First-principles data

| Formula | Space group | Functional | Result |
|---|---|---|---|
| K3PmDy2Se6 | C2/m | r2SCAN+rVV10 | electron mass parallel to the b-axis 0.46 m0; electron mass parallel to the a-axis 0.46 m0; electron effective mass perpendicular to the ab plane 0.72 m0 |
| monoclinic C2H2N4O12 | No. 14 | r2SCAN+rVV10 | conduction-band effective mass at 17° from the a axis 5.3 m0; electron mass parallel to the b-axis 11 m0; electron mass 17° off the ab-plane normal 11 m0 |
| HfTiO4 | P2/c | r²SCAN | conduction-band effective mass at 34° from the a axis 1.9 m0; electron mass 34° off the ab-plane normal 4.1 m0; electron mass parallel to the b-axis 6.0 m0 |
| orthorhombic Rb2AsH | No. 63 | r2SCAN+rVV10 | conduction-band effective mass along c 0.26 m0; electron mass parallel to the a-axis 0.26 m0; electron mass parallel to the b-axis 0.45 m0 |